First-principles data

When H interstitial near the a-SiO2/β-Ga2O3(-201) interface (z = 1.6 Å into a-SiO2 (z = 0 at interface 2), nearest bonded atoms 1 O at q = +1 and 1 Ga at q = -1) is calculated with HSE06 (remark: one site in one model; a metastable level; the H stays a proton, with its electrons on the stack's own atoms; this method missed its lab check; includes rebonding), the vertical level above valence band of β-Ga2O3 (charge 0 to -1) is 4.81 eV, the relaxation energy after the vertical transition (charge 0 to -1) is 2.88 eV, the vertical level above valence band of β-Ga2O3 (charge -1 to 0) is 0.62 eV, the relaxation energy after the vertical transition (charge -1 to 0) is 1.31 eV and the mass-weighted displacement ΔQ between the charge states (0/-1) is 11.2 amu^½ Å.